Mo4W3Al (Pmmm)
functional: MACE-MPA-0 (machine-learned potential)
formation energy: -0.04 eV/atom